Simulation summary

r2SCAN+rVV10 predicts that SrF2(110)/Cu2O(110) has a work of separation (WoS) of 0.926 J m-2, a shortest nearest-neighbour distance across the interface of 1.86 angstrom and an interfacial dipole of -1.89 eV.

r2SCAN+rVV10 predicts that In(001)/KBr(100) (remark: this method failed a lab check: work of separation) has a work of separation (WoS) of 0.253 J m-2.

r2SCAN+rVV10 predicts that La(001)/YF3(010) (β-YF3 type) (remark: this method failed a lab check: a work of adhesion's change between two substrates) has an interfacial cleavage energy of 0.680 J m-2, an effective work of adhesion min(W_sep, 2γ_metal) of 0.676 J m-2 and an equilibrium contact angle of 101 degrees.

r2SCAN+rVV10 gives CdF2(111)/MnF2(100) a work of separation (WoS) of 0.920 J m-2, a shortest nearest-neighbour distance across the interface of 2.04 angstrom and an interfacial dipole of -0.840 eV.

r2SCAN+rVV10 predicts that CuAlS2(110)/Ta3N5(001) has a work of separation (WoS) of 1.71 J m-2, a shortest nearest-neighbour distance across the interface of 1.87 angstrom and an interfacial dipole of 1.85 eV.

r2SCAN+rVV10 predicts that ZnO(11-20)/CuCl(110) has a work of separation (WoS) of 0.581 J m-2, a shortest nearest-neighbour distance across the interface of 1.89 angstrom and an interfacial dipole of -0.260 eV.

r2SCAN+rVV10 predicts that Nd2O2S(0001)/WS2(0001) has a work of separation (WoS) of 0.411 J m-2, a shortest nearest-neighbour distance across the interface of 2.91 angstrom and an interfacial dipole of -0.0210 eV.

r2SCAN+rVV10 gives Ag3Sn(001)/BeS(110) (remark: this method failed a lab check: work of separation) a work of separation (WoS) of 0.360 J m-2.

r2SCAN+rVV10 predicts that fcc Co(111)/cubic ZnS(111)A, lattice match 2 (remark: this method failed a lab check: work of separation) has a work of separation (WoS) of 1.74 J m-2.

r2SCAN+rVV10 predicts that ScPt3(100)/monoclinic HfO2(111) (remark: this method failed a lab check: work of separation) has a work of separation (WoS) of 1.83 J m-2.

r2SCAN+rVV10 gives CeO2(111)/Ag2ZnSiS4(010) a work of separation (WoS) of 0.792 J m-2, a shortest nearest-neighbour distance across the interface of 1.94 angstrom and an interfacial dipole of -1.03 eV.

r2SCAN+rVV10 predicts that KBr(110)/GaP(110) has a work of separation (WoS) of 0.318 J m-2, a shortest nearest-neighbour distance across the interface of 2.55 angstrom and an interfacial dipole of -2.14 eV.

r2SCAN+rVV10 predicts that Ir(001) on CaWO4(001) (scheelite structure) (remark: this method failed a lab check: a work of adhesion's change between two substrates) has an interfacial cleavage energy of 0.940 J m-2, an effective work of adhesion min(W_sep, 2γ_metal) of 0.943 J m-2 and an equilibrium contact angle of 137 degrees.

r2SCAN+rVV10 predicts that InSb(110)/RbLaO2(10-14) has a work of separation (WoS) of 0.479 J m-2, a shortest nearest-neighbour distance across the interface of 2.09 angstrom and an interfacial dipole of 1.97 eV.

r2SCAN+rVV10 gives TiSe2(0001)/NiSi(111) a work of separation (WoS) of 1.28 J m-2, a shortest nearest-neighbour distance across the interface of 2.23 angstrom and a work function difference (film minus the substrate) of 0.979 eV.

r2SCAN+rVV10 predicts that GeF2(011)/CdTe(110) has a work of separation (WoS) of 0.212 J m-2, a shortest nearest-neighbour distance across the interface of 2.45 angstrom and an interfacial dipole of -0.165 eV.

r2SCAN+rVV10 predicts that Pm-3m TiIr3(100) on Fm-3m SrSe(100) (remark: this method failed a lab check: work of separation) has a work of separation (WoS) of 1.59 J m-2.

r2SCAN+rVV10 predicts that NaCl(100)/FeP2(101) has a work of separation (WoS) of 0.336 J m-2, a shortest nearest-neighbour distance across the interface of 3.08 angstrom and an interfacial dipole of -0.684 eV.

r2SCAN+rVV10 predicts that CuBr(110)/rhombohedral LaAlO3(10-14) has a work of separation (WoS) of 0.993 J m-2, a shortest nearest-neighbour distance across the interface of 1.86 angstrom and an interfacial dipole of 1.07 eV.

r2SCAN+rVV10 gives Cu2O(111)/hexagonal MoTe2(0001) a work of separation (WoS) of 0.692 J m-2, a shortest nearest-neighbour distance across the interface of 2.58 angstrom and an interfacial dipole of 0.556 eV.

r2SCAN+rVV10 predicts that Ni3N(10-11)/InN(10-10) (remark: this method failed a lab check: work of separation) has a work of separation (WoS) of 2.90 J m-2.

r2SCAN+rVV10 predicts that P-3m1 MgI2(0001) on P63/mmc K3P(10-10), fit 2 has a work of separation (WoS) of 0.141 J m-2, a shortest nearest-neighbour distance across the interface of 3.42 angstrom and an interfacial dipole of 0.710 eV.

r2SCAN+rVV10 gives CuSe2(010)/AlGaN2(100) [wurtzite (11-20)], lattice match 2 (remark: this method failed a lab check: work of separation) a work of separation (WoS) of 0.729 J m-2.

r2SCAN+rVV10 gives MgO(100)/Cu2O(110) a work of separation (WoS) of 1.12 J m-2, a shortest nearest-neighbour distance across the interface of 2.10 angstrom and an interfacial dipole of -0.806 eV.

r2SCAN+rVV10 gives ScSe(100)/Zr(0001) a work of separation (WoS) of 2.08 J m-2, a shortest nearest-neighbour distance across the interface of 2.82 angstrom and a work function difference (film minus the substrate) of -1.36 eV.

r2SCAN+rVV10 gives bcc W(110)/YbSi2(11-20) a work of separation (WoS) of 3.75 J m-2 and a shortest nearest-neighbour distance across the interface of 2.46 angstrom.

r2SCAN+rVV10 gives Fm-3m Pt(111) on Fm-3m Ag(111), fit 2 a work of separation (WoS) of 3.51 J m-2, a shortest nearest-neighbour distance across the interface of 2.82 angstrom and a work function difference (film minus the substrate) of 1.25 eV.

r2SCAN+rVV10 predicts that AlSb(110)/YNiSb(110) has a work of separation (WoS) of 1.86 J m-2, a shortest nearest-neighbour distance across the interface of 2.70 angstrom and an interfacial dipole of 0.541 eV.

r2SCAN+rVV10 predicts that MgS(100)/HfO2(010) [Pbca] has a work of separation (WoS) of 2.00 J m-2, a shortest nearest-neighbour distance across the interface of 1.96 angstrom and an interfacial dipole of -1.19 eV.

r2SCAN+rVV10 gives Pd3Sn(100)/SrHfO3(010) (remark: this method failed a lab check: work of separation) a work of separation (WoS) of 1.75 J m-2.

r2SCAN+rVV10 predicts that P63/mmc Ru(0001) on Cmme Pb2OClF(001) (remark: this method failed a lab check: work of separation) has a work of separation (WoS) of 0.991 J m-2.

r2SCAN+rVV10 predicts that Fm-3m CaF2(110) on P2/c YTaO4(001), fit 2 has a work of separation (WoS) of 0.839 J m-2, a shortest nearest-neighbour distance across the interface of 2.21 angstrom and an interfacial dipole of -2.40 eV.